We ran r²SCAN+rVV10 on Sr5Au2N2 in C2/m and found that its mean net atomic charge of Sr from Bader analysis is 1.28 e, its mean net atomic charge of Au from Bader analysis is -1.25 e and its mean net atomic charge of N from Bader analysis is -1.95 e.
We ran r2SCAN meta-GGA on Ti5NbIr6 in Immm and found that its mean net atomic charge of Ti from Bader analysis is 1.53 e, its mean net atomic charge of Nb from Bader analysis is 1.00 e and its mean net atomic charge of Ir from Bader analysis is -1.44 e.
We ran r²SCAN+rVV10 on C6H9NO7S in P-1 and found that its mean net atomic charge of C from Bader analysis is 0.03 e, its mean net atomic charge of H from Bader analysis is 0.42 e, its mean net atomic charge of O from Bader analysis is -1.10 e, its mean net atomic charge of N from Bader analysis is 0.38 e and its mean net atomic charge of S from Bader analysis is 3.40 e.
When monoclinic SnSbSe$_4$ in P2/m, No. 10 is calculated with r²SCAN+rVV10, the mean net atomic charge of Sn from Bader analysis is 1.35 e, the mean net atomic charge of Sb from Bader analysis is 1.11 e and the mean net atomic charge of Se from Bader analysis is -0.62 e.